Computed values

β-Si3N4(0001) surface terminated with 6.0 NH2 and 6.0 NH per nm², band of the rock of NH2 bonded to Si (one mode per cell) at the reacting site after the step N-MoCl4* + NH3 → N-MoCl3(NH2)* + HCl (earlier: MoCl5 binds at N-H and loses Cl as HCl; one surface proton had also moved), 1.5 nm² surface cell by GGA-PBEsol (remark: not checked against measurements; the product may have lower forms; less sure, as it couples to atoms that were held) → out-of-plane IR intensity per cell 0.6 km/mol
alpha-cristobalite SiO2 (101) surface carrying 4.9 × 10¹⁴ single silanols/cm², band of the O-H stretch of OH bonded to Hf (one mode per cell) at the reacting site after the step O-HfCl3* + H2O → O-HfCl2(OH)* + HCl (earlier: HfCl4 binds at O-H and loses Cl as HCl), 1.6 nm² surface cell by GGA-PBEsol (remark: not checked against measurements; the product may have lower forms) → out-of-plane IR intensity per cell 24 km/mol
adsorbate-free Si(001)-(2x1), band of the bend of SiH bonded to C and two Si (mixed with the skeletal bend at C bonded to four Si; C-Si stretch of SiH2 bonded to C and Si; the highest in wavenumber of 3 such; one mode per cell) at the reacting site after the step Si2H6(g) → Si2H5* + H* (at the two atoms of one dimer (bare Si and bare C)), 2.4 nm² surface cell by rev-vdW-DF2 (remark: not checked against measurements; the product may have lower forms) → out-of-plane IR intensity per cell 2.2 km/mol
OH/H-terminated Ge(100)-(2×1) (one of each per dimer, all OH on the same side of the dimer row), band of the O-H stretch of OH bonded to Ge (the higher in wavenumber of 2 such; one mode per cell) at the reacting site after the step O-H* + HfCl4 → O-HfCl3* + HCl, 1.3 nm² surface cell by rev-vdW-DF2 (remark: not checked against measurements; the product may have lower forms) → out-of-plane IR intensity per cell 18 km/mol
OH-terminated α-Al2O3(0001) with 15.3 bridging OH nm⁻², band of the O-H stretch of hydrogen-bonded OH bonded to two Al (2 modes per cell) at the reacting site before the step O-H* + MoCl5 → O-MoCl4* + HCl, 1.4 nm² surface cell by GGA-PBEsol (remark: not checked against measurements; rough, from few k-points) → sum of the two in-plane components of the infrared intensity per cell 1400 km/mol
bare AlN(10-10), band of the symmetric C-H stretch of CH3 bonded to Si (2 modes per cell) at the reacting site after the step SiMe3(NMe2) → SiMe3* + NMe2*, 0.9 nm² surface cell by r2SCAN+rVV10 (remark: not checked against measurements; the product may have lower forms) → out-of-plane IR intensity per cell 18 km/mol
otherwise hydrogen-covered (11-20) face of 4H-SiC, band of the rock of SiH3 bonded to C (mixed with the motion of the slab's own bonds; the lower in wavenumber of 2 such; one mode per cell) at the reacting site after the step SiH4(g) → SiH3* + H* (at two bonded surface atoms (bare Si and bare C)), 1.1 nm² surface cell by GGA-PBEsol (remark: not checked against measurements; the product may have lower forms; less sure, as it couples to atoms that were held) → out-of-plane IR intensity per cell 0.9 km/mol
fluorinated wurtzite ZnO(10-10), with 11.9 F per nm², band of the symmetric Zn-F stretch of F bonded to two Zn (mixed with the skeletal bend at Zn bonded to two F and two O; 4 modes per cell), 1.3 nm² surface cell by GGA-PBEsol (remark: not checked against measurements) → out-of-plane IR intensity per cell 150 km/mol
clean Si0.75Ge0.25(001)-2×1, band of the twist of SiH2 bonded to two Si (mixed with the wag of SiH2 bonded to two Si; one mode per cell) at the reacting site after the step Si2H6(g) → Si2H5* + H* (at the two atoms of one dimer (bare Si and bare Si)), 2.4 nm² surface cell by rev-vdW-DF2 (remark: not checked against measurements; the product may have lower forms) → out-of-plane IR intensity per cell 0.1 km/mol
hydroxylated monoclinic ZrO2(-111), with 4.5 bridging OH per nm², band of the Si-O stretch of O bonded to Si and two Zr (mixed with the skeletal bend at Si bonded to three C and O; one mode per cell) at the reacting site after the step O-H* + SiMe3(NMe2) → O-SiMe3* + HNMe2, 1.3 nm² cell by GGA-PBEsol (remark: not checked against measurements; the product may have lower forms) → out-of-plane IR intensity per cell 200 km/mol